Computed values

Ta3VWCr (Imm2) by GGA-PBEsol -> energy of formation 0.01 eV/atom
MgGa2 (#189) by HSE (remark: doubtful: it includes the strain energy of another functional's geometry) -> energy of formation -0.02 eV/atom; vs observed: MgGa2 (phase not stated): formation enthalpy = -34.2 kJ/mol (referred to solid Mg and solid Ga)
TaVGa2 (#38) by r2SCAN+SOC -> energy of formation -0.17 eV/atom
CsMgAuSe2 (#67) by AM05 -> energy of formation -0.94 eV/atom